At the r²SCAN level, NaNbS<sub>2</sub> [P6<sub>3</sub>/mmc, #194] shows a net magnetization of 0.00 μB per atom.
At the GGA-PBEsol level, Pt<sub>2</sub>Si<sub>2</sub>Sr [I4/mmm, #139] shows a net magnetization of 0.00 μB per atom.